First-principles data

We ran PBEsol on the (110) surface plane of cubic LiPdAgIn (F4̄3m, cubic) (6.8 Å thick layer) and found that its WF is 4.26 eV. When monoclinic HfVSe₂Te₂ (Pm, monoclinic) is calculated with PET-OMat-S (machine-learned potential) (remark: doubtful: it includes the strain energy of another functional's geometry), the heat of formation is -0.75 eV per atom. We ran vdW-DF on the neutral point defect V_{Ba} in tetragonal BaMg₄Si₃ (P4/mmm, tetragonal) (32 atoms/cell) and found that its DOS near EF (about ±0.4 eV) is 0.214 states/eV per atom. When the neutral point defect Hfᵢ in trigonal ThHf₂O₆ (P3̄1m, trigonal) (27 atoms/cell) is calculated with r2SCAN, the maximum atomic displacement in the host lattice is 0.280 Å.